{"compound": "Rb3Sr2Te6U", "space_group": "C2/m, no. 12", "method": "r²SCAN+rVV10", "shortest U–Te distance [Å]": 3.02, "shortest Sr–Te distance [Å]": 3.31, "shortest Rb–Te distance [Å]": 3.58}
{"compound": "AgGa2SiSr", "space_group": "Imm2, no. 44", "method": "DFT-r2SCAN", "shortest Ga–Si distance [Å]": 2.47, "shortest Ag–Si distance [Å]": 2.61, "shortest Sr–Ga distance [Å]": 3.31}
{"compound": "Cr3GaTa2", "space_group": "R-3m, no. 166", "method": "DFT-r2SCAN", "Cr–Cr nearest-neighbor distance [Å]": 2.41, "shortest Cr–Ga distance [Å]": 2.50, "shortest Ta–Ga distance [Å]": 2.84}
{"compound": "CFeMgRh2", "space_group": "P4/mmm, no. 123", "method": "DFT-r2SCAN", "shortest Fe–C distance [Å]": 1.92, "shortest Rh–C distance [Å]": 2.03, "shortest Mg–Rh distance [Å]": 2.80}